Calculations on the (103) surface plane of Ru₂WSi in No. 123 with r2SCAN yield a work function of 4.9 eV.
Calculations on the (01-12) surface plane of Ca₃Cu₂Al₇ in No. 166 with r2SCAN yield a work function of 3.6 eV.
Calculations on the (010) surface plane of LaAu₂ in No. 74 with PBEsol yield a work function of 2.8 eV.
Calculations on the (001) surface plane of Ti₃Te₂ in No. 139 with r²SCAN+rVV10 yield a work function of 4.2 eV.